rhombohedral MoSe2 | r2SCAN+D4 | net magnetization 0.00 μB per atom
cubic LiPt2Zn (Fm-3m) | DFT (r2SCAN) | net magnetization 0.00 μB per atom
tetragonal Rb3MgPd2F9 (P4/mmm) | DFT (r2SCAN) | net magnetization 0.00 μB per atom
monoclinic Ag5Fe3Al2S10 (Pm) | r2SCAN+rVV10 | net magnetization 0.00 μB per atom
tetragonal Eu2IBrF2 (P4/nmm) | r2SCAN+rVV10 (remark: the magnetic order is undecided) | net magnetization 0.00 μB per atom
orthorhombic Na2BeSi3 (Pmma) | r2SCAN+rVV10 | net magnetization 0.00 μB per atom
tetragonal CrNbN (P4/nmm) | DFT (r2SCAN) | net magnetization 0.00 μB per atom
monoclinic UNbO4(OH)2 (Cm) | r2SCAN+rVV10 | net magnetization 0.00 μB per atom
hexagonal NaHgAs (P63/mmc) | r2SCAN+rVV10 | net magnetization 0.00 μB per atom
monoclinic RbTl5S3 (Cm) | r2SCAN+rVV10 | net magnetization 0.00 μB per atom
triclinic (C2N4Cl2)(Cl2) (P-1) | rev-vdW-DF2 | net magnetization 0.00 μB per atom
RbBiAl2O6 (C2/m) | r2SCAN+rVV10 | net magnetization 0.00 μB per atom
Y2Ge2O7 (C2/m) | DFT (r2SCAN) | net magnetization 0.00 μB per atom
MgTe (F-43m) | r2SCAN+rVV10 | net magnetization 0.00 μB per atom
trigonal Ta5C2PS2 (P3m1) | DFT (r2SCAN) | net magnetization 0.00 μB per atom
monoclinic Os2O5 (C2/c) | DFT (r2SCAN) | net magnetization 0.00 μB per atom